## MgY₂Zn₄ (C2/m, No. 12)
r2SCAN meta-GGA results
Debye characteristic temperature from elastic data: 326.3 K

## ordered Rb₀.₅Li₀.₅Cl(100) slab (P4/nmm, No. 129), 11.8 Å film
WC results
electron affinity χ: 1.5 eV